Compound	Case	Method	Remark	Log10 of the uptake rate on TiN(100) over that on SiO2 (250 °C)	Log10 of the uptake rate on TiN(100) over that on SiO2 (350 °C)
bare TiN(100) versus amorphous SiO2 with 4.1 OH per nm²	initial uptake of (2,4-dimethylpentadienyl)(ethylcyclopentadienyl)ruthenium after the inhibitor butanal (100 Pa; a layer with a one-molecule gap in each cell wherever it stays), precursor partial pressure 10 Pa	transition-state theory on r²SCAN+rVV10 (no better than guessing on published processes)	this method missed its lab check on sticking probabilities; first steps on ideal surfaces, not a film's selectivity; one patch of a glass that a learned potential made; the slab has a lower form; this approach missed its lab check on selectivity; uptake on SiO2 is rough; uptake on TiN(100) may be too low	-38.2	-33.1